Simulation summary

GGA-PBEsol predicts that the cubic Ta(750) surface (Im-3m) (unreconstructed (110) vicinal) (remark: not checked against measurements) has a surface energy of 2.7 J/m². As measured, Ta (Im-3m) has a mean surface energy of 2.5 J/m² (solid-vapor, at the melting point).
r2SCAN+rVV10 gives an antipolar o-Hf0.5Zr0.5O2 (010) film (Pbca, freestanding, 4 cation layers thick) (indexed with a = 10.0 Å, b = 5.2 Å, c = 5.1 Å, alternating Hf/Zr layers, no adsorbates) (remark: not checked against measurements) a surface energy (mean of both faces) of 2.0 J/m², an energy relative to the bulk monoclinic (P21/c) phase of 832.7 meV per cation, an energy of the crystal that it was cut from relative to the bulk monoclinic (P21/c) phase of 21.6 meV per cation and a magnitude of the difference between its faces' vacuum levels of 0.01 eV.
r2SCAN on r2SCAN+rVV10 geometries gives a freestanding (100)-oriented tetragonal HfO2 (P42/nmc) thin film with a thickness of 8 cation layers (reference cell for hkl: 3.6 × 3.6 × 5.2 Å, adsorbate loading per face: 3 HCl per 37 Å²) (remark: not checked against measurements) a surface energy (mean of both faces, relative to the crystal and free HCl at 0 K) of -0.3 J/m², an energy relative to the bulk monoclinic (P21/c) phase and free HCl at 0 K of 62.4 meV per cation and an energy of the crystal that it was cut from relative to the bulk monoclinic (P21/c) phase of 147.5 meV per cation.
r2SCAN on r2SCAN+rVV10 geometries gives free-standing wz-GaN(0001) (bulk space group P6_3mc, thickness of 4 cation layers) ((2×2) surface cell of 35 Å², F⁻ added to the positive face and H⁺ to the negative face, 3 of each) (remark: not checked against measurements) a surface energy (mean of both faces, relative to the crystal and free HF at 0 K) of 0.1 J/m² and an energy relative to the bulk wurtzite (P63mc) phase and free HF at 0 K of 28.2 meV per cation.
r2SCAN+rVV10//rev-vdW-DF2 gives the (021) surface of ZrSi2 (Cmcm) (outer planes as cut: Si/Si/Si/Zr at depths of 0.0/0.9/1.3/2.0 Å, axes: 3.7 × 14.8 × 3.7 Å) (remark: not checked against measurements; the surface reconstructs far from this termination) a surface energy (at mid-range chemical potentials) of 1.9 J/m².
r2SCAN+rVV10 predicts that an antipolar o-ZrO2 (211) film (Pbca, freestanding, 5 cation layers thick) (ε_∥ = +1.5% (biaxial), both faces clean, (hkl) in the 10.1 × 5.3 × 5.1 Å setting) (remark: not checked against measurements) has a surface energy (mean of both faces, relative to the equally strained crystal) of 1.5 J/m², an energy relative to the bulk monoclinic (P21/c) phase without strain of 490.4 meV per cation, an energy of the equally strained crystal that it was cut from relative to the bulk monoclinic (P21/c) phase without strain of 39.2 meV per cation and a magnitude of the difference between its faces' vacuum levels of 0.00 eV.
GGA-PBEsol predicts that the Al3Sc(112) surface (L12 structure, unreconstructed, vicinal to (111), lowest-energy edge termination in PBEsol at midway chemical potentials, whose least coordinated atom is Sc with 7 neighbours, with 0.33 more Sc atoms per period than the crystal and its terraces would have) (remark: not checked against measurements) has a surface energy (chemical potentials midway between the pure elements' limits) of 1.6 J/m².
r2SCAN on r2SCAN+rVV10 geometries gives a free-standing (001) film of 8 cation layers cut from β (C2/m) Ga2O3 (indexed on a 12.2 × 3.0 × 5.8 Å cell, bare) (remark: not checked against measurements) a surface energy (mean of both faces) of 1.6 J/m², an energy relative to the bulk β (C2/m) phase of 235.0 meV per cation and a magnitude of the difference between its faces' vacuum levels of 0.00 eV.